Calculations on Al2Ge (space group I4/mcm) with GGA-PBEsol yield a ρλ product along [001] of 7.037 10⁻¹⁶ Ω m².
With GGA-PBEsol, we obtain for GePdSi (space group P4/nmm) a ρλ product along [001] of 7.281 10⁻¹⁶ Ω m².
Calculations on Cu3Ga2 (space group R-3m) with GGA-PBEsol yield a ρλ product along [001] of 13.86 10⁻¹⁶ Ω m².
Calculations on Be (space group P63/mmc) with PBE+D3 yield a ρλ product along [001] of 25.27 10⁻¹⁶ Ω m².
With GGA-PBEsol, we obtain for WMoN (space group I$\bar{4}$m2) a ρλ product along [001] of 10.43 10⁻¹⁶ Ω m².
Calculations on AlB2-type zirconium diboride (space group P6/mmm) (at a pressure of 2.5 GPa) with GGA-PBEsol yield a ρλ product along [001] of 24.14 10⁻¹⁶ Ω m².
With GGA-PBEsol, we obtain for hexagonal tungsten carbide (+2.4% strain along the [0001] axis, no transverse cell relaxation) a ρλ product along [001] of 24.75 10⁻¹⁶ Ω m², a strain energy of 17.37 meV per atom and a uniaxial normal stress (compression negative) of 21.96 GPa.
With r2SCAN meta-GGA, we obtain for B11 TiAg (space group P4/nmm) (+3% biaxial strain in the (001) plane, other dimensions held) a ρλ product along [001] of 29.39 10⁻¹⁶ Ω m² and a direction-averaged in-plane stress σ$_{ip}$ (positive for tension) of 6.544 GPa.
Calculations on TiW$_2$N$_3$ (space group P$\bar{6}$m2) with GGA-PBEsol yield a ρλ product along [001] of 16.57 10⁻¹⁶ Ω m².
With GGA-PBEsol, we obtain for Hf$_2$Ge (space group I4/mcm) (at a pressure of 3 GPa) a ρλ product along [001] of 10.11 10⁻¹⁶ Ω m².
With GGA-PBEsol, we obtain for Cu$_2$Al$_3$ (space group P$\bar{3}$m1) a ρλ product along [001] of 14.39 10⁻¹⁶ Ω m².
Calculations on InZnSb (space group P4/nmm) (on the lattice of NaZnSb) with GGA-PBEsol yield a ρλ product along [001] of 15.17 10⁻¹⁶ Ω m².
Calculations on TiPdSi (space group P4/nmm) with r2SCAN meta-GGA yield a ρλ product along [001] of 23.05 10⁻¹⁶ Ω m².
Calculations on hcp Hf (space group P63/mmc) with DFT-LDA yield a ρλ product along [001] of 11.28 10⁻¹⁶ Ω m².
With r2SCAN meta-GGA, we obtain for L11 PtCu (space group R-3m) (at 20 GPa) a ρλ product along [001] of 14.37 10⁻¹⁶ Ω m².
Calculations on hexagonal close-packed titanium (at a pressure of 4.5 GPa) with GGA-PBEsol yield a ρλ product along [001] of 9.401 10⁻¹⁶ Ω m².
With r2SCAN meta-GGA, we obtain for calcium disilicide (space group I4$_1$/amd) a ρλ product along [001] of 33.13 10⁻¹⁶ Ω m² and a relative total energy (R$\bar{3}$m phase taken as zero) of 24.18 meV per atom.
With r2SCAN meta-GGA, we obtain for ruthenium(IV) oxide (space group P4$_2$/mnm) (+1% [001] uniaxial strain) a ρλ product along [001] of 16.41 10⁻¹⁶ Ω m², a strain energy of 1.386 meV per atom and a uniaxial normal stress (compression negative) of 4.398 GPa.
Calculations on Ti$_2$NbCN$_2$ (space group I4mm) with r2SCAN meta-GGA yield a ρλ product along [001] of 21.29 10⁻¹⁶ Ω m².
Calculations on α-Zr (space group P63/mmc) with DFT-LDA yield a ρλ product along [001] of 9.266 10⁻¹⁶ Ω m².
With GGA-PBE, we obtain for hcp Mg (space group P63/mmc) (+1% biaxial strain in the (0001) plane) a ρλ product along [001] of 8.964 10⁻¹⁶ Ω m², a strain energy of 1.009 meV per atom and a direction-averaged in-plane stress σ$_{ip}$ (positive for tension) of 0.722 GPa.
Calculations on L12 TiPd3 (space group Pm-3m) (+1.6% uniaxial strain along [001], other dimensions held) with r2SCAN meta-GGA yield a ρλ product along [001] of 31.88 10⁻¹⁶ Ω m², a strain energy of 3.181 meV per atom and a uniaxial normal stress (compression negative) of 4.326 GPa.
Calculations on In$_2$NSb (space group R3m) with GGA-PBEsol yield a ρλ product along [001] of 29.84 10⁻¹⁶ Ω m².
With GGA-PBEsol, we obtain for LiGaSb (space group P63mc) (on the lattice of LiGaGe) a ρλ product along [001] of 9.423 10⁻¹⁶ Ω m².